Computed values

Q: What does r²SCAN give for Ni2Si/InP(110)?
A: The interface energy is 1.31 J/m².